Calculated properties

We ran ωB97M-V/SMD//B3LYP-D4 with no outer waters on the neutral complex [CeF4(H2O)4] in water (dodecahedral geometry, singlet state) and found that its Ce charge in Knizia's intrinsic atomic orbital scheme is 1.35 e, its average IAO charge per F ligand is -0.49 e, its average IAO charge per water ligand is 0.16 e and its IAO charge on the most positive H is 0.427 e.
We ran TASK on a vacant Ga site holding 2 added H near the interface between amorphous SiO2 and the amorphous InGaZnO4 beneath it (in the amorphous InGaZnO4, 2.6 Å away from interface 1) (remark: one site in one model; a metastable level in HSE06; includes a wider rearrangement of the stack; the same calculation in HSE06 missed its lab check) and found that its defect level (+1/0) above E_V of a-InGaZnO4 is 1.03 eV.
We ran r²SCAN+rVV10 on a 4-atom Ir cluster on bare TaC(100) (lowest flat-lying form) and found that its closest Ir···Ir contact within the cluster is 2.66 Å, its nearest-neighbour distance to surface C is 1.90 Å, its Bader net charge on the supported cluster (positive = electron-deficient) is -1.98 e, its net Hirshfeld spin moment of the cluster is 0.0 μB and its adhesion energy relative to the free cluster frozen in its supported geometry (positive = bound) is 17.79 eV.
When a V_Y center in cubic yttrium sesquioxide (charge +1, spin 1, on the Y site with 6 O at a mean 2.28 Å, about C1 symmetry, nucleus: O with 3 Y at 2.28 to 2.40 Å, with the most spin) is calculated with HSE06 (remark: the state is in doubt), the ¹⁷O isotropic hyperfine coupling constant is -20.7 MHz, the b(¹⁷O) in A∥ = a + 2b is -63.6 MHz, the ¹⁷O NQCC is -16.4 MHz, the EFG asymmetry parameter η is 0.01, the local spin population from Voronoi analysis is 0.900 electrons and the local s-channel spin population (PAW-sphere projection) is 0.012 electrons.
We ran rev-vdW-DF2 on Os on Mo's site in free-standing monolayer 2H-MoTe2 (remark: such values missed their lab check) and found that its (0/-1) thermodynamic transition level above the valence band edge is 1.20 eV, its (0/-1) thermodynamic transition level below the conduction band edge is -0.09 eV and its (0/-1) transition level referenced to vacuum is -3.88 eV.
We ran DLPNO-CCSD(T)/CBS//B3LYP-D4 plus ωB97M-V/SMD solvation on the solution-phase reaction HF + Si(GeH3)4 → SiF(GeH3)3 + GeH4 (solvent: water) (non-ionized species at 1 mol·L⁻¹ in pure water, solvent not modeled explicitly) (remark: checked against only a few measurements; the continuum hydrates HF too weakly) and found that its ΔG of reaction (25 °C) is -64.9 kJ mol⁻¹.
When a C_i center in aluminium antimonide is calculated with r²SCAN+rVV10 with HSE06 band edges (remark: a lower state may be missing), the maximum stable charge state is 1 e and the lowest value of q among the stable charge states is -2 e.
When Mn on Ge's site in zinc-blende GeSi [F-43m] (ordered model, neutral, 3 unpaired electrons) is calculated with PBEsol (partly with r²SCAN force constants) + T-matrix and Boltzmann transport (remark: the same calculation in r2SCAN missed its lab check; leaves out scattering by the defect's spin or reorientation; rough, as its electronic state depends on the k-points; the real, disordered material conducts heat much less well), the defect density threshold for 10% suppression of κ_ph at T = 300 K is 5.6e+17 cm⁻³ and the defect density threshold for 50% suppression of κ_ph at T = 300 K is 1.5e+19 cm⁻³.
When a free-standing (001) film of 6 cation layers cut from θ (C2/m) Al2O3 (indexed on a 11.8 × 2.9 × 5.6 Å cell, 2×1 cell, with 2 H2O taken up on each face per 34 Å² cell) is calculated with one-shot HSE06 on r²SCAN+rVV10 orbitals and geometries (remark: not checked against measurements), the energy relative to bulk corundum (α phase, R-3c) and isolated H2O at 0 K is 10.9 meV per cation and the energy of the crystal that it was cut from relative to the bulk α (corundum, R-3c) phase is 45.1 meV per cation.
We ran HSE06 on r²SCAN geometries on an O atom (neighbours Zn at 1.97 Å (which has 4 O), Zn at 1.98 Å (4 O), In at 2.09 Å (5 O), Zn at 2.27 Å (4 O); 2.37 Å from the defect) at an O vacancy (charge 0; the missing O was bonded to 1 In and 3 Zn; nearest metals Zn at 1.7 Å, Zn at 1.9 Å, In at 2.0 Å, Zn at 2.5 Å and Ga at 3.5 Å) in amorphous InGaZnO4 (remark: such values missed their lab check; a learned potential made the glass; it may ionize in a larger cell) and found that its ¹⁷O quadrupole coupling constant (C_Q) is -2.36 MHz and its EFG asymmetry parameter η is 0.53.
We ran r²SCAN+rVV10 on Ba-doped polar orthorhombic ZrO2 (Pca2₁) with Ba on 9.38% of cation sites and charge-compensating vacancies on 4.69% of O sites (fully relaxed Zr29Ba3O61 supercell, one special quasi-random structure) (remark: the polar phase is strongly distorted) and found that its mean Bader charge on Ba atoms is 1.54 e, its mean Bader charge on Zr atoms is 2.67 e and its mean Bader charge on O atoms is -1.35 e.
When the gas-phase EI fragmentation pathway MgClI + e⁻ → MgI + Cl⁺ + 2e⁻ is calculated with ωB97M-V//ωB97X-D3(BJ) (remark: not checked against measurements), the minimum energy thermochemically required for the reaction at 0 K is 17.75 eV.
When a Si vacancy with added 3 H near the interface of SiO2 on the polar faces of 4H-SiC (Si-face (0001) 4H-SiC under study at interface 1 with SiO2, defect depth 3.2 Å in the 4H-SiC) is calculated with r2SCAN (remark: one site in one model; not checked against measurements), the ΔE_r for passivation at E_F = (E_c + E_v)/2 of 4H-SiC (atoms exchanged with H2 molecules, negative = exothermic) is -5.20 eV.
When gaseous CHCl2I (name: dichloroiodomethane) is calculated with r²SCAN-D4//ωB97X-D3(BJ) (remark: not checked against measurements), the electron affinity (vertical) is 0.37 eV and the AEA to a weakly bound anionic complex of fragments is 1.75 eV.
We ran G0W0@r²SCAN + r²SCAN relaxation energies on a B_N center in orthorhombic disilicon dinitride oxide [No. 36] (remark: the host's gap may be too narrow; not converged with the cell's size; not checked against measurements) and found that its (0/-1) thermodynamic transition level above the valence band edge is 3.77 eV and its (-1/-2) thermodynamic transition level above the valence band edge is 5.76 eV.
When the reaction H2(g) + Cl* → H* + HCl(g) (exchange with a surface group; the two bonds swap partners) at a surface Si atom at a step's edge on otherwise H-passivated 4H-SiC(000-1) surface with bilayer-high steps (adjacent Si-H group, surface supercell of 2.62 nm²) is calculated with transition-state theory on r²SCAN+rVV10 (remark: not checked against measurements), the log10 of the reaction rate per free site in s⁻¹ from the gas at 1 Torr and 1100 °C is -4.3, the log10 of the reaction rate per free site in s⁻¹ from the gas at 1 Torr and 1350 °C is -2.8 and the log10 of the reaction rate per free site in s⁻¹ from the gas at 1 Torr and 1600 °C is -1.6.
We ran rev-vdW-DF2 on an ordered monolayer of the phosphonic acid C4H11O3P (R-PO(OH)2 → RPO3H* + ½ H2, R = butyl) on unmodified TiN (100) surface (3.2 molecules per square nanometre, with 2 in the computational cell) (remark: this kind of calculation missed its lab check; such changes were mostly too negative) and found that its work function shift relative to the uncoated surface is 0.36 eV.
We ran ωB97M-V//ωB97X-D3(BJ) on the gas-phase dissociation MoO2Cl(OEt)⁺ → MoO2Cl⁺ + OEt (remark: not checked against measurements; a structure keeps a stray imaginary mode; the ion is at best metastable) and found that its dissociation energy at 0 K is 3.06 eV.
When substitutional N at the O site in a-InGaZnO with In:Ga:Zn = 3:2:1 (threefold O site in the pristine host, with Ga at 1.82 Å, Zn at 1.88 Å and In at 2.14 Å) is calculated with HSE06 (remark: a learned potential made the glass; not checked against measurements, and a related check on crystals missed; a single hole may be bound too weakly; one site in one model), the (+1/0) thermodynamic transition level below the conduction band edge is -0.10 eV, the (0/-1) thermodynamic transition level below the conduction band edge is 0.05 eV, the (+1/0) thermodynamic transition level above the valence band edge is 2.52 eV and the (0/-1) thermodynamic transition level above the valence band edge is 2.37 eV.
When SiHI3 adsorbed on Si-terminated ZrSi2(021) (axes c < a < b) is calculated with rev-vdW-DF2 (remark: this method missed its lab check on binding energies; some starts fell apart, so it may be short-lived), the harmonic Gibbs free energy of adsorption at 10 Pa and 200 °C is 0.50 eV, the harmonic Gibbs free energy of adsorption at 10 Pa and 300 °C is 0.77 eV and the harmonic Gibbs free energy of adsorption at 10 Pa and 400 °C is 1.03 eV.
When dissociative electron attachment to gas-phase SF3Br yielding Br⁻ and SF3 is calculated with PBE0-D3(BJ)//ωB97X-D3(BJ) (remark: not checked against measurements), the minimum energy thermochemically required for the reaction at 0 K is -1.47 eV.
When the H-transfer step from adsorbed CH3CH(CH2)OH to the Ru(0001) surface, CH3CH(CH2)OH* → CH3C(CH2)OH* + H* is calculated with rev-vdW-DF2 (remark: not checked against measurements), the ΔE_rxn (species adsorbed separately) is -0.43 eV.
We ran r²SCAN+rVV10 on oxygen-deficient antipolar Pbca ZrO2 with cation fractions of 3.12% Y and 3.12% Ga compensated by vacancies at 1.56% of the oxygen positions (fully relaxed Zr30YGaO63 supercell, one special quasi-random structure) (remark: not checked against measurements) and found that its smallest pseudocubic lattice constant is 5.039 Å, its intermediate pseudocubic lattice parameter is 5.095 Å and its maximum pseudocubic lattice parameter is 5.255 Å.
We ran transition-state theory on rev-vdW-DF2//r²SCAN+rVV10 on the etch step (*O)2SiF(OH) + HF(g) + HF(g) → (*O)2SiF2 + HF(g) + H2O(g) (HF replacing OH, with a second HF as the proton's relay) on amorphous SiO2 slab with an areal density of 4.1 OH per nm² (bonded neighbors of one Si in the initial state: F (1.59 Å), O (1.59 Å), O (1.61 Å), O (1.63 Å), lateral cell area 1.45 nm²) (remark: r2SCAN+rVV10 missed its lab check on barriers; one patch of a glass that a learned potential made; one site of one small amorphous model; the products lie above the transition state; the reference surface relaxed to a lower form; the surface is metastable, as it has a lower form) and found that its log10(k/s⁻¹) from the adsorbed state at 25 °C is 3.0, its log10(k/s⁻¹) from the adsorbed state at 250 °C is 6.7 and its log10(k/s⁻¹) from the adsorbed state at 600 °C is 8.6.
When the gas-phase ion-pair formation e⁻ + ScHEt2 → ScEt2⁺ (rearranged) + H⁻ + e⁻ is calculated with B2GP-PLYP-D3(BJ)//ωB97X-D3(BJ) (remark: not checked against measurements), the minimum energy thermochemically required for the reaction at 0 K is 7.96 eV.
We ran LAK on r²SCAN geometries on an O atom (bonded to 1 In, 1 Ga and 1 Zn; 2.01 Å from the defect) at interstitial H (charge -1; as a hydroxyl; nearest metals Ga at 2.3 Å, Ga at 2.8 Å, In at 2.9 Å, Zn at 2.9 Å and In at 3.3 Å) in amorphous mixed oxide of indium, gallium and zinc in the atomic proportions 2:2:1 (remark: such values missed their lab check; a learned potential made the glass; metals trap two of the electrons, and in HSE06 such forms are almost never as stable as charge +1; includes a lasting rearrangement of the glass; the sign means little, as η is near 1) and found that its ¹⁷O quadrupole coupling constant (C_Q) is 3.81 MHz.
We ran PBEsol + Boltzmann transport on Al-terminated D513 Ni2Al3(0001) with a flat, clean surface (as-cut d_12 = 1.44 Å, second layer (Al), 1x1 surface unit cell) (remark: the same calculation in r2SCAN missed its lab check on pure metals) and found that its diffusivity of surface scattering, 1 - p (0 if perfectly specular) is 0.079, its (ρ − ρ_bulk)·d per surface of a thick film is 1.42 μΩ cm nm, its diffuse fraction (1 − p) for the unrelaxed atomic positions, 0 for mirror-like reflection is 0.077 and its dρ/d(1/t) per surface in the thick-film limit for specularity parameter p = 0 is 18.03 μΩ cm nm.
When tetragonal Rh2LaB2C [No. 139] (DFT-r2SCAN optimised crystal structure) is calculated with r2SCAN, the (ρ₀λ)_a, constant mean free path is 12.6 ×10⁻¹⁶ Ω m², the ρλ along the c axis at constant λ is 20.8 ×10⁻¹⁶ Ω m² and the ρλ product (constant mean free path, from the direction-averaged conductivity) is 14.5 ×10⁻¹⁶ Ω m².
We ran r2SCAN on an O atom (bonded to 3 In and 1 Zn; 3.73 Å from the defect) at an O vacancy holding one H (charge +1; as H on metal; the missing O was bonded to 3 In; nearest metals In at 2.0 Å, In at 2.1 Å, In at 2.8 Å, In at 3.3 Å and In at 3.7 Å) in In-Zn-O in the amorphous phase (In:Zn at. ratio 2:1) (remark: not checked against measurements; a learned potential made the glass; without the cell's charged background, about 0.2 eV higher per unit of positive charge; with the core hole its sign may differ) and found that its O 1s BE shift (initial state only) vs. mean O BE of the defect-free film is 0.77 eV and its O 1s binding energy shift without final-state effects, relative to the same atom in the absence of the defect is -0.01 eV.
When Pt on Si's site in beta-Si3N4 [P63/m] (charge -1, spin 1/2, about C1 symmetry, nucleus: Pt with 4 N at 1.97 to 2.12 Å, part of the defect and with the most spin) is calculated with DD-PBE0 on HSE06 geometries (remark: transition-metal guests' couplings missed their lab check; the orbital term is left out, and may be large), the ¹⁹⁵Pt dipolar hyperfine constant A_dip (A_∥ = A_iso + 2A_dip) is 305 MHz.
We ran RPBE ΔSCF on r²SCAN+rVV10 geometries on a surface Si atom (bonded to 3 Co and 3 Si, and to N of the adsorbate; 0.1 Å below the adsorbate-free surface's top heavy atom) beside intact adsorbed N2H4 on bare CoSi2(111) slab whose topmost trilayer is Si–Co–Si (surface coverage 0.91 nm⁻²) (remark: its lab check passed, but had no case like this) and found that its silicon 2p3/2 electron binding energy below the Fermi level after calibration against a single experimental peak is 99.52 eV and its Si 2p3/2 binding energy shift relative to the substrate peak is 0.02 eV.
When As on Si's site next to interstitial F in diamond cubic Si [Fd-3m] (charge +1, spin 1/2, about Cs symmetry, nucleus: Si with 3 Si at 2.34 to 2.35 Å and 1 As at 2.39 Å, 3.44 Å from the atom with the most spin) is calculated with PBEsol on HSE06 geometries (remark: this charge is never the stable one; probably depends on the cell's size), the local spin population from Voronoi analysis is 0.020 electrons.